DFT results

Calculations on the (112̄0) face of Y₂TeS (R3m, No. 160) (9.9 Å thick film) with BLYP (remark: doubtful: it includes the strain energy of another functional's geometry) yield a surface energy of 0.7 J/m2. Calculations on the (100) face of MgBeZn₂O₄ (I4̄2m, No. 121) (11.0 Å thick film) with SevenNet-l3i5 (machine-learned potential) yield a surface energy of 2.5 J/m2. Calculations on the (100) face of Zn₃SSe₂ (I4̄m2, No. 119) (3.9 Å thick film) with r2SCAN+D4 (remark: doubtful: it includes the strain energy of another functional's geometry) yield a surface energy of 0.5 J/m2. With hybrid DFT (HSE06), we obtain for the (001) face of Ba₄GeBr₄ (C2/m, No. 12) (10.0 Å thick film) a surface energy of 0.1 J/m2. Calculations on the (10-10) surface of Mg3Ir2CuIn3 (P-62m) (19.8 Å film) with TM (remark: doubtful: it includes the strain energy of another functional's geometry) yield a surface energy of 1.6 J/m2. With DFT (r2SCAN), we obtain for the (100) face of PdZrSb₂ (P4/nmm, No. 129) (8.5 Å thick film) a surface energy of 1.0 J/m2. With PET-MAD-S 1.6 (machine-learned potential), we obtain for the (100) face of Y₂Pt₂In (P4/mbm, No. 127) (11.5 Å thick film) a surface energy of 1.4 J/m2. Calculations on the (101̄0) face of Mn₂Ga₂Ge (P3̄m1, No. 164) (10.6 Å thick film) with DFT-PBEsol yield a surface energy of 1.7 J/m2. With DFT (LDA), we obtain for the (112̄0) face of SrCuAs (P6̄m2, No. 187) (10.4 Å thick film) (remark: doubtful: it includes the strain energy of another functional's geometry) a surface energy of 1.0 J/m2. With PBEsol+D3, we obtain for the (010) face of CuHg₂InSe₄ (Cm, No. 8) (10.5 Å thick film) (remark: doubtful: it includes the strain energy of another functional's geometry) a surface energy of 0.5 J/m2. With DFT (LDA), we obtain for the (101̄0) face of In₂S (diindium sulfide) (P31m, No. 157) (11.4 Å thick film) (remark: doubtful: it includes the strain energy of another functional's geometry) a surface energy of 0.4 J/m2. Calculations on the (101) face of Co₂PtNi₂Al₅ (P4/mmm, No. 123) (8.3 Å thick film) with DFT-PBEsol yield a surface energy of 2.5 J/m2.